[DFT-LDA] YZn2 (Imma): D(E) averaged from about 0.4 eV below to about 0.4 eV above EF = 0.695 states/eV per atom